First-principles data

LDA (VWN) gives tetragonal TiH$_{2}$ (101) (7.6 Å thick layer) (remark: doubtful: it includes the strain energy of another functional's geometry) a surface energy σ of 1.74 J m-2.
PBEsol gives C49 TiSi$_{2}$ (001) in Cmcm (7.1 Å thick layer) (remark: doubtful: it includes the strain energy of another functional's geometry) a surface energy σ of 1.87 J m-2.
PET-OMat-S (machine-learned potential) gives monoclinic CoNiSi$_{2}$ (001) in P2$_{1}$ (4.4 Å thick layer) a surface energy σ of 1.27 J m-2.
PET-OMat-S (machine-learned potential) gives orthorhombic TiMo$_{2}$ (001) in Fmmm (13.1 Å thick layer) a surface energy σ of 2.69 J m-2.
LDA gives orthorhombic ordered Sn$_{0.5}$Si$_{0.5}$O$_{2}$ (100) in Pmn2$_{1}$ (8.9 Å thick layer) (remark: doubtful: it includes the strain energy of another functional's geometry) a surface energy σ of 1.83 J m-2.
PBE+D3(BJ) gives rhombohedral ordered Hg$_{0.5}$Zn$_{0.5}$Te (11$\bar{2}$0) in R3m (6.7 Å thick layer) (remark: doubtful: it includes the strain energy of another functional's geometry) a surface energy σ of 0.35 J m-2.
PET-OMat-S (machine-learned potential) gives rhombohedral ordered In$_{0.2}$Al$_{0.8}$P$_{0.6}$As$_{0.4}$ (11$\bar{2}$0) in R3m (8.0 Å thick layer) a surface energy σ of 0.70 J m-2.
PET-OMAD-S (machine-learned potential) gives tetragonal TaRu$_{2}$Al (110) in P4/mmm (8.7 Å thick layer) a surface energy σ of 2.58 J m-2.
EAM (force field) predicts that the (10-11) surface of Pt3Pd2 in R-3m (4.8 Å film) has a surface energy σ of 2.17 J m-2.
PBE+U gives antiferrodistortive SrTiO$_{3}$ (100) (5.6 Å thick layer) (remark: doubtful: it includes the strain energy of another functional's geometry) a surface energy σ of 1.08 J m-2.
AM05 predicts that hexagonal ordered Hf$_{0.5}$Zr$_{0.5}$ (11$\bar{2}$0) in P$\bar{6}$m2 (9.5 Å thick layer) has a surface energy σ of 2.05 J m-2.
MACE-MPA-0 (machine-learned potential) gives tetragonal RuPd$_{2}$NiGe$_{2}$ (001) in P$\bar{4}$m2 (6.4 Å thick layer) a surface energy σ of 1.14 J m-2.
PBE predicts that wurtzite BP (10$\bar{1}$0) (11.0 Å thick layer) (remark: doubtful: it includes the strain energy of another functional's geometry) has a surface energy σ of 1.48 J m-2.
Measurements on SiO2 (amorphous) find a mean surface energy of 0.259 J/m² (296 K, surface in air, HF solution calorimetry). LDA predicts that the (001) surface of moganite (SiO2) in C2/c (13.7 Å film) (remark: doubtful: it includes the strain energy of another functional's geometry) has a surface energy σ of 2.33 J m-2.
MEAM (force field) gives tetragonal Fe$_{2}$CoNi (110) in P4/mmm (6.2 Å thick layer) a surface energy σ of 2.12 J m-2.
PBEsol gives tetragonal CsFe$_{2}$SiAs (100) in I4mm (5.5 Å thick layer) a surface energy σ of 0.86 J m-2.
PBEsol predicts that the (001) surface of hexagonal La2O3 in P-3m1 (6.0 Å film) has a surface energy σ of 0.77 J m-2.
r2SCAN predicts that orthorhombic WTiO$_{4}$ (100) in Imm2 (8.0 Å thick layer) (remark: doubtful: it includes the strain energy of another functional's geometry) has a surface energy σ of 0.64 J m-2.
LAK gives hexagonal YSeH (11$\bar{2}$0) in P$\bar{6}$m2 (9.5 Å thick layer) (remark: doubtful: it includes the strain energy of another functional's geometry) a surface energy σ of 1.08 J m-2.
r2SCAN predicts that B20 NiSi (110) (9.5 Å thick layer) has a surface energy σ of 1.06 J m-2.
PW91 predicts that the (10-10) surface of ZrN in P63/mmc (10.9 Å film) (remark: doubtful: it includes the strain energy of another functional's geometry) has a surface energy σ of 2.06 J m-2.
r2SCAN predicts that monoclinic MgSnO$_{2}$ (010) in P2$_{1}$/m (7.0 Å thick layer) (remark: doubtful: it includes the strain energy of another functional's geometry) has a surface energy σ of 0.86 J m-2.
Experiment gives Cu (Fm-3m) a mean surface energy of 1.725 J/m². LDA predicts that fcc Cu (111) (8.2 Å thick layer) (remark: doubtful: it includes the strain energy of another functional's geometry) has a surface energy σ of 1.77 J m-2.
MACE-MPA-0 (machine-learned potential) predicts that hexagonal TiCoSi (10$\bar{1}$0) in P$\bar{6}$2m (15.5 Å thick layer) has a surface energy σ of 2.71 J m-2.